PBEsol predicts that Au3RuF7 (space group Imm2) has a theoretical density of 7.755 g/cm^3, an avg. NN distance rNN of 2.016 Å, a cell parameter a of 7.030 Å, a length of lattice vector b of 8.014 Å, a c lattice constant of 6.271 Å and an Au-site bond distance averaged over the first neighbor shell of 2.645 Å.